Computed values

Formula; Symmetry; Case; Method; Result
Pd2Si; P-62m; F trapped at a vacancy of Pd, the lowest of the inequivalent Pd sites, F next to 1 Si; DFT-r2SCAN; "nearest F–Si separation 1.69 Å; distance from F to the nearest ideal Pd lattice site (vacant) 1.10 Å"
RuSi; Pm-3m; F trapped at a vacancy of Ru, F next to 3 Si and 1 Ru; DFT-r2SCAN; "nearest F–Si separation 1.86 Å; nearest F–Ru separation 2.31 Å; distance from F to the nearest ideal Ru lattice site (vacant) 0.84 Å"
Ni3Si; Pm-3m, no. 221; F(i) defect, most stable site, F next to 1 Si and 3 Ni; DFT-r2SCAN; "nearest F–Si separation 1.70 Å; nearest F–Ni separation 1.93 Å; F offset from the nearest ideal Si position 1.33 Å"
Ni2Si; Pnma, no. 62; F(i) migration, at the highest saddle for diffusion along [010], F next to 1 Si and 2 Ni; DFT-r2SCAN; "nearest F–Si separation 1.67 Å; nearest F–Ni separation 2.02 Å; F offset from the nearest ideal Si position 1.07 Å; jump length λ of the fluorine atom 1.54 Å"